Simulation summary

Task: estimate the SevenNet-0 (machine-learned potential) result for Zn2TeSe [P-4m2].
Answer: atomic volume 27 Å³/atom